Calculated properties

compound & case & method & remark & E$_{ads}$ of the molecule (negative = bound) [eV] \\
\hline
Cu(111) (clean surface) & HfCl4 adsorbed on a full inhibitor layer of diethyl disulfide (bound by Et2S2 → 2 C2H5S*; 2.7 per nm²), less one molecule per cell,, 1.48 nm² cell & rev-vdW-DF2//r²SCAN+rVV10 & not checked against measurements; the inhibitors move aside, over an unknown barrier; the reference layer relaxed to a lower form & -1.53 \\
amorphous HfO2 with 6.7 OH per nm² & Hf(NO3)4 adsorbed on a full inhibitor layer of aniline (bound by aniline + OH* → C6H6N* + H2O; 4.2 per nm²), less one molecule per cell,, 1.19 nm² cell & r²SCAN+rVV10 & not checked against measurements; one patch of a glass that a learned potential made & -0.82 \\
W(110) (clean surface) & HfCl4 adsorbed on a full inhibitor layer of butanal (bound by butanal → C4H7O* + ½ H2; 4.0 per nm²), 1.48 nm² cell & rev-vdW-DF2//r²SCAN+rVV10 & not checked against measurements & -0.34 \\
amorphous SiO$_{2}$ surface bearing 4.1 OH groups per nm² & trihydrido(trimethylamine)aluminium adsorbed, 1.45 nm² cell & r²SCAN+rVV10 & not checked against measurements; one patch of a glass that a learned potential made; the slab has a lower form & -1.17 \\